Computed values

According to r²SCAN-D4//ωB97X-D3(BJ), gaseous pyrimidine (remark: not checked against measurements) has an adiabatic ionization energy (AIE) including structural rearrangement of the cation of 9.11 eV.